Calculated properties

gaseous C4H3N2 (SMILES [c]1cncnc1) by ωB97M-V//ωB97X-D3(BJ) (remark: not checked against measurements) => adiabatic electron affinity 1.88 eV
otherwise clean Si(001)-2×1, with its top three layers of Ge, reaction Cl* + H* → HCl(g) (recombinative desorption) at neighbouring atoms of two dimers in one row (Ge-Cl and Ge-H), 2.36 nm² cell by rev-vdW-DF2//r2SCAN+rVV10 (remark: r2SCAN+rVV10 missed its lab check on barriers; a state with two lone dangling bonds may have a lower, spin-polarized form) => reaction barrier 1.05 eV, overall barrier height, largest energy difference between any state and a later, higher one, counting desorption 1.39 eV
4H-CSi, Be_Si defect, on the hexagonal site of Si, net spin 2 μB at charge 0 and 1 μB at charge -1 by HISS (remark: the spin is unsure; such values missed their lab check) => effective phonon frequency ħΩ for charge state 0 in the 0/-1 configuration coordinate diagram 52 meV, relaxation energy in charge state -1, from the equilibrium geometry of charge state 0 0.78 eV, Huang–Rhys factor for lattice relaxation after the charge-state change 0 → -1, evaluated in charge state -1 9.4, effective phonon frequency ħΩ for charge state -1 in the 0/-1 configuration coordinate diagram 79 meV
amorphous In-Ga oxide (In:Ga = 2:1), O atom (bonded to 2 In and 1 Ga; 2.76 Å from the defect) at an O vacancy (charge 0; the missing O was bonded to 2 In and 1 Ga; nearest metals In at 1.5 Å, In at 1.8 Å, Ga at 1.9 Å, Ga at 3.5 Å and In at 3.6 Å) by DFT (r2SCAN) (remark: not checked against measurements; a learned potential made the glass; with the core hole its sign may differ) => ΔEB(O 1s, initial state) with respect to the pristine-film O average -0.85 eV, initial-state O 1s core-level binding energy shift relative to the same atom in the defect-free structure -0.22 eV
surface decomposition of SiI2OCH3* to SiIOCH3* + I* on the Si termination of TaSi2(10-12) by harmonic transition-state theory on optB88-vdW//rev-vdW-DF2 (remark: the same calculation in rev-vdW-DF2 missed its lab check on barriers) => log₁₀ of the forward rate constant kf (s⁻¹) at 200 °C 9.5, log₁₀ of the forward rate constant kf (s⁻¹) at 300 °C 10.0, log₁₀ of the forward rate constant kf (s⁻¹) at 400 °C 10.3
cation-codoped polar orthorhombic ZrO2 containing Ba (3.12% of cation sites) and Ta (6.25% of cation sites), stress-free, one quasi-random Zr29Ta2BaO64 cell by hybrid DFT (HSE06) (remark: not checked against measurements) => a 5.288 Å, cell length b 5.074 Å, unit-cell edge c 5.103 Å
WF6 adsorbed on GaN(0001), with NH2 on three in four of the top Ga atoms and NH3 on the rest, coverage 0.95 per nm², intact by HSE06-D3//r2SCAN+rVV10 (remark: not checked against measurements; the gap nearly closes, so it's sensitive to the cell and method; the slab has an unscreened polarization field) => adsorption energy, negative when adsorption is favourable -0.34 eV
polar dissociation of an isolated AsO2F molecule to AsOF⁺ and O⁻ by electron impact by r2SCAN-D4//ωB97X-D3(BJ) (remark: not checked against measurements) => thermodynamic threshold (T = 0 K) 12.53 eV